Calculated properties

Ti₂Bi₂Po₂S₃ (P-6m2) was studied in rev-vdW-DF2, where its theoretical density equals 7.68 g cm⁻³ and its electronic DOS g(EF) equals 0.69 per eV per atom. Within PBEsol, Reuss's bound at 300 K, Na2Mo3As3 (P-6m2) is found to have a Reuss lower bound on the bulk modulus at T = 300 K from GGA-PBEsol of 32 GPa. RuYB₂ (Pnma) was studied in r²SCAN, where its heat of formation equals -0.6 eV/atom. Ba7Ho2Ti7O24 (R3) was studied in r²SCAN (remark: 4f moments left out), where its net magnetization equals 0.0 Bohr magnetons per atom. Within r²SCAN, BeMo₃Hf₃As₂ (P-62m) (remark: the magnetic order is undecided) is found to have a largest atomic magnetic moment of 0.07 μB, a saturation magnetisation μ_0M_s of 0.03 T, a magnitude of the spin polarisation P at the Fermi energy of 11 % and an energetic preference for ferromagnetism over the lowest-lying alternative ordering of 0.0 meV per magnetic atom. Within r²SCAN, Rh₃Ca₂Si (R-3m) is found to have a net magnetization of 0.0 Bohr magnetons per atom. Within r²SCAN, LaBa₂SbO₆ (R-3) is found to have a theoretical density of 6.49 g cm⁻³, a decomposition energy (negative if stable) of -91 meV/atom and a cohesive energy of the solid of 5.62 eV/atom. Within r²SCAN, AlPtNb₂ (Fm-3m) is found to have a width of the spectral range with hyperbolic behavior of 0.00 eV, a C* of 7, a lightness L* of 78, a CIELAB a* of -2, a b* of 6 and a lowest plasma energy Ep over electric-field directions of 4.78 eV.